First-principles data

compound  case  theory  remark  vertical charge transition level (charge +2 to +1) above the valence-band maximum of 4H-SiC [eV]  energy gained by relaxing the defect in charge state +1 from the geometry of charge state +2 [eV]  configuration-coordinate difference ΔQ between the +2 and +1 charge states [amu^½ Å]
Si on C's site near the interface of SiO2 on the polar faces of 4H-SiC  5.8 Å into the 4H-SiC from interface 2, the C face, (000-1), of 4H-SiC against SiO2, at a site bonded to 4 Si  HSE  one site in one model; one charge is only metastable; this method missed its lab check  0.04  0.28  0.8